First-principles data

YInSe3 in R-3, no. 148, neutral Se vacancy, 30-atom cell by DFT-HSE06 -> calculated widest band gap in the vicinity of the Fermi level 1.697 eV, calculated ε(lowest unoccupied) − ε(highest occupied) 1.697 eV
CdZn4S4Se in I-4m2, no. 119 by DFT-HSE06 -> calculated widest band gap in the vicinity of the Fermi level 2.700 eV, calculated ε(lowest unoccupied) − ε(highest occupied) 2.700 eV
InGaF6 in R-3 by DFT-r2SCAN -> calculated widest band gap in the vicinity of the Fermi level 5.532 eV, calculated ε(lowest unoccupied) − ε(highest occupied) 5.532 eV
Na2LiRhH6 in P-3m1, Ca substituting for Na, 1 in 6 by TASK (remark: doubtful: the moment doesn't fit the electron count, so bands are partly filled on this k-mesh) -> calculated widest band gap in the vicinity of the Fermi level 3.599 eV, calculated ε(lowest unoccupied) − ε(highest occupied) 0.000 eV
ordered Si0.5Ge0.5 in Pmma, no. 51, substitutional Ga on the Si site (site 3 of 3), 1 in 24 by DFT-HSE06 -> calculated widest band gap in the vicinity of the Fermi level 0.794 eV, calculated ε(lowest unoccupied) − ε(highest occupied) 0.000 eV [measured: Si0.5Ge0.5 (alloy, amorphous): optical gap = 1.45 eV (film, hydrogenated a-Si,Ge:H, about 50 at.% Ge, glow discharge, Tauc plot)]
ordered Mg0.2Cd0.8Te in R3m, no. 160, substitutional Br on the Te site (site 4 of 5), 1 in 20 by DFT-HSE06 -> calculated widest band gap in the vicinity of the Fermi level 1.371 eV, calculated ε(lowest unoccupied) − ε(highest occupied) 0.000 eV
monoclinic dibarium titanate, substitutional Fe on the Ti site, 1 in 4 by DFT-HSE06 -> calculated widest band gap in the vicinity of the Fermi level 2.473 eV, calculated ε(lowest unoccupied) − ε(highest occupied) 2.473 eV, cell spin magnetic moment 4 μ_B, highest spin moment of any atom 3.078 μ_B
zincblende gallium monophosphide in F-43m, no. 216, substitutional Bi on the P site, 3.7% Bi by HISS+SOC -> calculated widest band gap in the vicinity of the Fermi level 2.167 eV, calculated ε(lowest unoccupied) − ε(highest occupied) 2.167 eV [measured: undoped GaP (zincblende, F-43m): band gap = 2.3 eV (300 K)]
ScAgTe2 in P-3m1, no. 164, substitutional Se on the Te site, 25% Se by DFT-HSE06 -> calculated widest band gap in the vicinity of the Fermi level 0.900 eV, calculated ε(lowest unoccupied) − ε(highest occupied) 0.900 eV
K2HgSnSe4 in I-42m, no. 121, neutral Se vacancy, 32-atom cell by DFT-PBEsol -> calculated widest band gap in the vicinity of the Fermi level 1.264 eV, calculated ε(lowest unoccupied) − ε(highest occupied) 1.264 eV [measured: undoped K2HgSnSe4 (tetragonal): band gap = 2.01 eV]
NaAlP2Se6, neutral Al vacancy in a sheet, 40-atom cell by WC (remark: doubtful: the moment doesn't fit the electron count, so bands are partly filled on this k-mesh) -> calculated widest band gap in the vicinity of the Fermi level 2.045 eV, calculated ε(lowest unoccupied) − ε(highest occupied) 0.000 eV
ZnInAlTe4 in I-4, no. 82, substitutional Hf on the In site, 1 in 5 by r2SCAN+D3(BJ) -> calculated widest band gap in the vicinity of the Fermi level 1.417 eV, calculated ε(lowest unoccupied) − ε(highest occupied) 0.210 eV
InGeI3 in Cmcm, no. 63, substitutional Tl on the In site, 1 in 6 by HSEsol -> calculated widest band gap in the vicinity of the Fermi level 2.287 eV, calculated ε(lowest unoccupied) − ε(highest occupied) 2.287 eV
cinnabar-type cadmium(II) telluride, substitutional vanadium on the Cd site, 1 in 12 by r2SCAN0 -> calculated widest band gap in the vicinity of the Fermi level 2.126 eV, calculated ε(lowest unoccupied) − ε(highest occupied) 2.126 eV, cell spin magnetic moment 3 μ_B, highest spin moment of any atom 2.704 μ_B [measured: undoped CdTe (phase not stated): band gap = 1.5 eV (bulk crystal)]
SnPt2S2Se4 in C2/m, no. 12, neutral Pt antisite on the Se site (next to 3 Pt), 27-atom cell by sX-LDA -> calculated widest band gap in the vicinity of the Fermi level 0.625 eV, calculated ε(lowest unoccupied) − ε(highest occupied) 0.625 eV
ScInS2 in R-3m, no. 166, substitutional Pb on the In site, 1 in 7 by SCAN0 (remark: doubtful: the cells may differ in a second way, such as a distortion that only some of them made, so their differences needn't come from the stated change) -> calculated widest band gap in the vicinity of the Fermi level 0.991 eV